Calculated properties

Task: estimate the LAK on r2SCAN geometries result for an O atom (bonded to 2 Ga and 1 Zn; 3.38 Å from the defect) at interstitial H (charge -1; as H on metal; nearest metals In at 1.9 Å, In at 2.1 Å, Ga at 3.1 Å, Ga at 3.1 Å and Zn at 3.4 Å) in amorphous InGaZnO4 of low density (5.24 g/cm³) (remark: such values missed their lab check; a learned potential made the glass; usually not the lowest form at this charge).
Answer: quadrupole coupling C_Q of ¹⁷O 5.49 MHz